DFT results

Formula & Symmetry & System & Theory & Distance from the Pb atom to its nearest neighbour, Si (charge 0) [Å] & Displacement of the Pb atom from the lattice site (charge 0) [Å] \\
\hline
diamond cubic Si & - & Pb$_{\mathrm{Si}}$ & DFT (r2SCAN) & 2.54 & 0.04 \\
tetragonal ordered Ge$_{0.25}$Si$_{0.75}$ & P$\bar{4}$m2 & Pb$_{\mathrm{Ge}}$, an ordered alloy & DD-RSH-CAM & 2.58 & 0.00 \\